Simulation summary

gas-phase protolysis MoOCl4 + (CH3)3CNH2 → MoO((CH3)3CNH)Cl3 + HCl by ωB97M-V//ωB97X-D3(BJ) (remark: this method missed its lab check on transition metals' reaction enthalpies) -> reaction enthalpy at 298 K -37.5 kJ/mol, Gibbs energy of reaction at 100 °C and 1 bar -25.7 kJ/mol, Gibbs energy of reaction at 200 °C and 1 bar -22.1 kJ/mol, Gibbs energy of reaction at 300 °C and 1 bar -18.6 kJ/mol, Gibbs energy of reaction at 400 °C and 1 bar -15.1 kJ/mol
gas-phase reaction Ba(OEt)2 → BaH(OEt) + MeCHO by ωB97M-V//PBE0-D3(BJ) (remark: not checked against measurements) -> reaction enthalpy at 298 K 225.3 kJ/mol, Gibbs energy of reaction at 298 K and 1 bar 175 kJ/mol, Gibbs energy of reaction at 500 K and 1 bar 138 kJ/mol, Gibbs energy of reaction at 700 K and 1 bar 101 kJ/mol
gas-phase reaction Sc(iPr)3 → ScH(iPr)2 + propene by CCSD(T)//PBE0-D3(BJ) (remark: not checked against measurements) -> reaction enthalpy at 298 K 102.6 kJ/mol
the gas-phase reaction AsH2(tBu) → As(tBu) + H2 by ωB97M-V//PBE0-D3(BJ) (remark: not checked against measurements) -> reaction enthalpy at 298 K 164.3 kJ/mol, Gibbs energy of reaction at 298 K and 1 bar 129 kJ/mol, Gibbs energy of reaction at 500 K and 1 bar 104 kJ/mol, Gibbs energy of reaction at 700 K and 1 bar 79 kJ/mol
gas-phase ligand-exchange reaction MoCl5 + AlH(CH3)2 → MoHCl4 + Al(CH3)2Cl by PBE0-D3(BJ)//ωB97X-D3(BJ) (remark: not checked against measurements) -> reaction enthalpy at 298 K -114.8 kJ/mol
gas-phase reaction of RhCl(PF3) with NH3 giving the oxidative-addition product RhH(NH2)Cl(PF3) by PW6B95-D3(BJ)//ωB97X-D3(BJ) (remark: the same calculation in ωB97M-V missed its lab check on transition metals' reaction enthalpies; a species has a lower, rearranged form) -> reaction enthalpy at 298 K -26.1 kJ/mol
the gas-phase reaction SiH2(NHtBu)2 + NH3 → SiH(NH2)(NHtBu)2 + H2 by ωB97M(2)//PBE0-D3(BJ) -> reaction enthalpy at 298 K -55.5 kJ/mol
gas-phase reaction ScEt3 → ScHEt2 + C2H4 by CCSD(T)//PBE0-D3(BJ) (remark: not checked against measurements) -> reaction enthalpy at 298 K 119.1 kJ/mol
gas-phase reaction InH2(OiPr) → InH + iPrOH by r2SCAN-D4//PBE0-D3(BJ) (remark: not checked against measurements) -> reaction enthalpy at 298 K 55.1 kJ/mol
the gas-phase ligand exchange PtCl2(CO)2 + Si2H6 → PtHCl(CO)2 + SiH3SiH2Cl by CCSD(T)//ωB97X-D3(BJ) (remark: not checked against measurements) -> reaction enthalpy at 298 K -62.2 kJ/mol
reaction RuCl4(g) + SiH4(g) → Ru(SiH3)Cl3(g) + HCl(g) by r2SCAN-D4//ωB97X-D3(BJ) (remark: not checked against measurements; a ground state's spin is unsure; a species has a lower, rearranged form) -> reaction enthalpy at 298 K -33.7 kJ/mol
gas-phase reaction WOF2 → WF2 + O by optB88-vdW//PBE0-D3(BJ) (remark: not checked against measurements; spin-orbit coupling is treated only roughly; a ground state's spin is unsure) -> reaction enthalpy at 298 K 783.4 kJ/mol